Simulation summary

r2SCAN+rVV10 run on tetragonal ordered TlIn0.5Ga0.5Te2 (space group No. 121) finished: density = 7.18 g/cm³, energy above competing phases = 2 meV/atom
r2SCAN run on tetragonal Gd2RhTl8 (space group No. 123) finished: density = 12.09 g/cm³, energy above competing phases = 27 meV/atom, cohesive energy = 2.99 eV/atom, states at Fermi level = 0.45 per eV per atom
r2SCAN+U run on Mn2TiO4 (space group R3m) finished: density = 4.49 g/cm³ [expt.: Mn2TiO4 (β, cubic spinel, Fd-3m): density 4.49 g/cm³ (X-ray density)]
r2SCAN run on rhombohedral Pt3PbBiS2 (space group No. 166) finished: density = 11.33 g/cm³, energy above competing phases = 80 meV/atom, states at Fermi level = 0.33 per eV per atom
r2SCAN run on NiAs-type MnSb (space group P63/mmc) finished: density = 6.79 g/cm³, cohesive energy = 3.12 eV/atom, states at Fermi level = 0.41 per eV per atom [expt.: density 6.9 g/cm³]
r2SCAN+D4 run on triclinic HAsOBr2 (space group No. 2) finished: density = 3.51 g/cm³, energy above competing phases = 43 meV/atom
PBE run on orthorhombic CaAu2In (space group No. 63), treated as non-magnetic finished: density = 9.80 g/cm³, cohesive energy = 3.18 eV/atom, states at Fermi level = 0.53 per eV per atom
r2SCAN run on tetragonal TiCo2Al5 (space group No. 139) finished: density = 4.62 g/cm³, energy above competing phases = 18 meV/atom, cohesive energy = 4.48 eV/atom, states at Fermi level = 0.47 per eV per atom
r2SCAN run on La2AlGe2 (space group Amm2) finished: density = 5.97 g/cm³, energy above competing phases = 20 meV/atom, cohesive energy = 4.68 eV/atom, states at Fermi level = 0.40 per eV per atom
r2SCAN run on normal spinel ZnV2O4 finished: density = 5.25 g/cm³, cohesive energy = 5.56 eV/atom [expt.: density 5.17 g/cm³ (spinel, X-ray density)]
r2SCAN run on cubic Ti4Mn3Cu (space group No. 229), treated as non-magnetic finished: density = 6.59 g/cm³, cohesive energy = 4.09 eV/atom, states at Fermi level = 1.057 per eV per atom
r2SCAN run on tetragonal Ti4CoBi2 (space group No. 140) finished: density = 8.21 g/cm³, energy above competing phases = -35 meV/atom, cohesive energy = 4.33 eV/atom, states at Fermi level = 0.38 per eV per atom